First-principles data

Al₃Ni₅ (space group Cmmm), complex of one Ni atom on an Al site and one Al vacancy, with b the longer of the a and b axes by r²SCAN + transition-state theory with r²SCAN vibrations (remark: this method missed its lab check on diffusion in compounds; a lower path may exist; a lower form of the defect may exist) → log10(D_defect,b / cm² s⁻¹) at 300 °C -19.1